First-principles data

[GGA-PBEsol] Co diffusion along the coincidence interface of Ru(0001) with β-Si3N4(0001), near-coincidence 25:3 cell, rotated through 30°, Si3N4 layer under 2.6% and 2.6% in-plane strain (remark: the same calculation in r2SCAN missed its lab check; an idealized interface): migration energy of the Co–vacancy pair on Ru sites along [2-1-10] = 2.96 eV, migration energy of the Co–vacancy pair on Ru sites along [01-10] = 2.96 eV, Co interstitial/interstitialcy migration energy, [2-1-10] direction = 1.72 eV, Co interstitial/interstitialcy migration energy, [01-10] direction = 1.72 eV
[rev-vdW-DF2 with spin-orbit coupling] monolayer AlSe (GaSe type) on monolayer ZrS2, antiparallel-stacked, AbC AccA, stacking notation starts at the bottom, capitals mark anions, common in-plane lattice imposed on the layers (remark: not checked against measurements): highest valence-band energy minus the top-side vacuum energy, at 0.24 of the way from the Γ point to the K point = -6.019 eV, fraction of the VBM state localized on layer 1 from the bottom = 15 %, fraction of the VBM state localized on layer 2 from the bottom = 85 %, M-valley conduction band edge E_c relative to the vacuum level on the upper side = -5.348 eV, layer 1 contribution to the CBM (layers counted from the bottom) = 99 %, layer 2 contribution to the CBM (layers counted from the bottom) = 1 %
[DD-r2SCAN] theta-aluminium oxide, Mg_{Al}–F_{O} pair, most stable configuration of each charge state (remark: not checked against measurements): ΔV_rel (q = +1, E_F = E_V) = 6.8 Å^3, ΔV_rel (q = +1, E_F = E_C) = 14.0 Å^3
[PBEsol on r2SCAN geometries] IrSi in Pnma, Mn migration by the vacancy mechanism, on Ir's site, paired with a vacancy of Ir, axes b < a < c (remark: the same calculation in r2SCAN missed its lab check): E_a for diffusion at constant c_v = 2.79 eV
[r²SCAN] B diffusion along the Σ7 (321)[-111] symmetric tilt grain boundary in bcc Mo (remark: this method missed its lab check): activation energy Q for diffusion parallel to [-111], incl. any defect formation = 0.78 eV, activation energy Q for diffusion parallel to [1-45], incl. any defect formation = 3.50 eV, activation energy difference relative to bulk diffusion, along the easiest direction = -0.51 eV, minimum Q_gb plus segregation energy, relative to lattice diffusion = -3.37 eV
[HSE06 on r2SCAN+rVV10 geometries] calcium-doped wurtzite ZnO (25% of cation sites), (0001) film, +2% biaxial strain, one Zn36Ca12O48 SQS, lowest-barrier unconstrained switching path found, 48 f.u.: computed bandgap (at the transition state) = 3.17 eV
[DD-PBE0 on HSE06 geometries] wurtzite AlN in P63mc, Ca on Al's site next to Sc on Al's site, charge 0, spin 1/2, about C1 symmetry: N↑ − N↓ summed over all Al atoms = 0.00 electrons, N↑ − N↓ summed over all Ca atoms = 0.05 electrons, N↑ − N↓ summed over all N atoms = 0.96 electrons, N↑ − N↓ summed over all Sc atoms = 0.00 electrons
[r2SCAN+rVV10] F-covered Ag(100) at a coverage of 18.1 F atoms/nm², starting from the clean surface, removal of one surface atom as Ag(g), 1.33 nm² surface cell (remark: not checked against measurements; a rebuilt layer, which a real surface needn't reach; an upper bound): removal energy at the easiest site found, with any ligands taken from the surface = 3.83 eV
[r²SCAN] cubic ruthenium metal in Fm-3m, pulled along [100] under a steady isostatic pressure of 4 GPa, otherwise free to deform, stress and strain zeroed after pressurization (remark: not checked against measurements; in r2SCAN an instability sets in before the peak): ideal tensile strength σ_ideal at the first Cauchy stress maximum = 51.8 GPa, engineering strain at the peak of the tensile stress–strain curve = 22.5 %
[r²SCAN] amorphous In-Zn-O with In:Zn = 5:1, O atom (bonded to 3 In and 1 Zn at 2.05 to 2.15 Å), melt-quench model no. 7, without defects (remark: such values missed their lab check; a learned potential made the glass): ¹⁷O quadrupole coupling constant (C_Q) = 2.92 MHz, EFG asymmetry parameter η = 0.62
[PBEsol + defect scattering theory] tetragonal niobium trialuminide in I4/mmm, one excess Nb atom, on the Al sublattice, displacing the host Al, D0_22 type (remark: not checked against measurements; only the initial slope, as a whole at.% may add far less; less reliable, as a host atom has left its site; may not be converged with the cell's size): Tr(Δρ_0)/(3c) (c → 0) = 385 μΩ cm per at.%
[rev-vdW-DF2] Si0.5Ge0.5(100) with every dimer's Si capped by OH and its Ge by H, the OH groups on alternate sides of the row, band of the O-H stretch of OH bonded to Si (3 modes per cell) at the reacting site before the step O-H* + HfCl4 → O-HfCl3* + HCl, cell area 1.2 nm² (remark: one random arrangement of the alloy): intensity-weighted mean harmonic frequency = 3664 cm⁻¹
[rev-vdW-DF2] reaction SiH4* → SiH3* + H* on Si-terminated PtSi(011) (axes b < a < c) precovered with 3.8 CH3 per nm², surface cell area 1.58 nm²: d_TS(Si-H), breaking bond = 1.69 angstrom, absolute value of the transition-state imaginary frequency, frozen slab = 275 cm⁻¹, net Bader charge of the adsorbate at the transition state = -0.23 e, ΔE_ZPE‡ for the forward reaction = -0.04 eV
[r²SCAN] tetragonal copper dialuminide in I4/mcm, substrate-free layer, 0.75 nm thick, parallel to the (101) plane, 12 atomic layers, Al termination top and bottom, bulk-truncated d_12(Al–Cu) = 0.34 Å, ordered N adatoms (4.3 nm⁻²) on the top face only, 300 K, I ∥ [1-1-1] (remark: not checked against measurements; partly reconstructed from the ideal cut): ballistic conductance per unit width = 4.10 G₀/nm, ballistic electrical conductance divided by cross-section area = 0.424 ×10¹⁵ S/m², (G_bal/A)/(G_bal/A)_bulk = 0.444, conductivity normalised by its bulk value at the same constant τ = 0.298, ballistic conductance ratio G/G_clean (same crystallographic direction) = 0.658
[DD-PBE0 on HSE06 geometries] monoclinic hafnium dioxide, Ti_{Hf}–F_{O} pair, charge 0, spin 1/2, on the O site with 3 Hf at a mean 2.08 Å, about C1 symmetry, nucleus: Ti with 6 O at 2.00 to 2.32 Å and 1 F at 2.21 Å, part of the defect and with the most spin (remark: transition-metal guests' couplings missed their lab check; the orbital term is left out, and may be large): A_dip(⁴⁷Ti) (A∥ = A_iso + 2A_dip) = 18.1 MHz
[LAK on r2SCAN geometries] amorphous oxide with a metal composition of In:Ga:Zn = 2:1:2, O atom (bonded to 1 In, 1 Ga and 2 Zn; to 1 In and 2 Zn without the defect; 3.21 Å from the defect) at interstitial H (charge +1; as a hydroxyl; nearest metals Zn at 2.4 Å, Zn at 2.5 Å, Zn at 2.5 Å, In at 2.6 Å and In at 3.0 Å) (remark: such values missed their lab check; a learned potential made the glass; includes a lasting rearrangement of the glass): ¹⁷O quadrupole coupling constant (C_Q) = 3.64 MHz
[r2SCAN+rVV10] bare Pd(111), surface Pd atom (bonded to 9 Pd, and to N and Si of the adsorbate; 0.1 Å above the adsorbate-free surface's top heavy atom) beside reacted SiH(NMe2)3 (split into C6H18N3Si (on Pd) and H (on Pd)), coverage 0.95 per nm² (remark: other products may be lower): shortest Pd–Pd bond = 2.73 angstrom, largest bond length d(Pd–Pd) = 2.86 angstrom, d(Pd–N_ads) = 2.20 angstrom, d(Pd–Si_ads) = 2.61 angstrom
[r²SCAN] amorphous Ga-Zn-O with Ga:Zn = 5:1, Ga atom (with a share of the trapped electrons; neighbours O at 1.86, 1.89 and 1.91 Å; nearest metal Ga at 2.40 Å; 1.43 Å from the defect) at an O vacancy with one H 2.2 Å away (charge -1; as H on metal; the missing O was bonded to 2 Ga and 1 Zn; the metals nearest to the vacant site are Ga at 1.4 Å, Ga at 1.6 Å, Zn at 2.4 Å, Ga at 2.7 Å and Zn at 3.1 Å) (remark: a learned potential made the glass; metals trap two of the electrons): sphere-projected s population difference for the same atom (defective minus defect-free) = 0.08
[transition-state theory on RPBE-D3(0) on r2SCAN+rVV10 geometries] one H atom on a free-standing h-BN sheet, one layer thick, with a Stone–Wales bond-rotation defect, relaxed defect has inequivalent sides, one taken as the top (remark: not checked against measurements; the atom heals the defect; the atom probably desorbs more easily than it passes; rough, by a factor of ten or more; no tunnelling): log10 of the hopping rate through the sheet in s⁻¹ from the landing site of a guest approaching from above, 25 °C = -11.3, log10 of the hopping rate through the sheet in s⁻¹ from the landing site of a guest approaching from above, 400 °C = 2.4
[HSE] N on Si's site near the interface of HfO2 on Si(001), 2.1 Å into the Si from interface 1, the upper (001) face of Si against HfO2 (remark: one site in one model; shallow levels aren't counted; includes a wider rearrangement of the stack; its depth differs with its charge): equilibrium trap charge state with E_F at E_v of Si = 1 e, q(E_F = E_C), Si = -1 e
[DFT-LDA] polar o-HfO2 co-doped on the cation sublattice with Al (6.25%) and W (3.12%), zero pressure, one Hf29Al2WO64 SQS: average low-frequency dielectric constant at constant strain = 22.0, ε_a at fixed strain (static, long axis) = 18.9, static dielectric constant along b at fixed strain = 24.3, static dielectric constant along the polar c axis at fixed strain = 22.9
[r2SCAN+rVV10] hydroxyl-terminated hexagonal La2O3(0001) with a surface OH density of 10.0 nm⁻², band of the bend of OH bonded to three La (the 3rd highest in wavenumber of 4 such; 3 modes per cell) at the reacting site after the step O-H* + O-HfCl3* → (O)2HfCl2* + HCl (earlier: HfCl4 binds at O-H and loses Cl as HCl), cell area 1.2 nm² (remark: one of several forms of this termination; the product may have lower forms; less sure, as it couples to atoms that were held): participation of the named motion in the band = 69 %
[r2SCAN+rVV10] single Co adatom on a single pseudomorphic layer of Cu on Ir(111) (remark: the added element's arrangement is assumed): energy change on exchange with a top-layer atom = -0.504 eV
[PBEsol on HSE06 geometries] zinc-blende InP in F-43m, O on P's site next to O on P's site, charge +1, spin 1/2, about Cs symmetry, nucleus: P with 4 In at 2.56 Å, 6.53 Å from the atom with the most spin, mean of 2 alike (remark: this charge is never the stable one; the isotropic part lacks core polarization; in a test radical the isotropic part was over 25% off the all-electron value): ³¹P Fermi contact hyperfine constant = 17.8 MHz, ³¹P anisotropic hyperfine coupling constant b (A∥ = a + 2b) = 4.18 MHz